Simulation summary

[LAK on r2SCAN geometries] amorphous InGaZnO4 of low density (5.53 g/cm³), O atom (bonded to 3 Ga; 1.74 Å from the defect) at interstitial H (charge -1; as a hydroxyl; nearest metals Ga at 2.4 Å, In at 2.6 Å, In at 2.7 Å, Ga at 2.7 Å and Ga at 2.9 Å) (remark: such values missed their lab check; a learned potential made the glass; metals trap two of the electrons, and in HSE06 such forms are almost never as stable as charge +1; the sign means little, as η is near 1): C_Q(¹⁷O) = -4.39 MHz